DFT results

Hf1 Mo1 Ta1 W1 [Cmm2] by r2SCAN => formation energy per atom 0.06 eV per atom
Ba3GaO [Pm-3m] by PBEsol => electronic density of states near the Fermi level (within about 0.2 eV) 0.940 states/eV per atom, Voigt–Reuss–Hill shear modulus 17.72 GPa, aggregate Young's modulus Y (VRH) 45.82 GPa, C11 62.21 GPa, C12 24.26 GPa, C44 16.93 GPa